Task: estimate the DFT-PBEsol result for the (11-20) surface of InAlN2 (R3m) (9.9 Å film).
Answer: ionization potential 5.3 eV

Q: What does DFT (LDA) give for ordered MgGe$_{0.5}$Si$_{0.5}$N$_2$ (No. 7)?
A: The mean electron effective mass is 0.30 electron masses.